Calculated properties

formula & space group & case & theory & result \\
\hline
Pt$_5$Cu$_7$ & Cmmm & same cell size and shape as Ni$_5$Cu$_7$ & SevenNet-l3i5 (machine-learned potential) & bulk modulus 404 GPa \\
ZrNbGaC & P-6m2 & - & r2SCAN & elastic constant C33 261.7 GPa; elastic constant C44 117.4 GPa; Poisson's ratio (Hill average) 0.245; longitudinal speed of sound in a polycrystal 6.471 km/s; transverse speed of sound in a polycrystal 3.759 km/s; elastic Debye temperature 497.4 K \\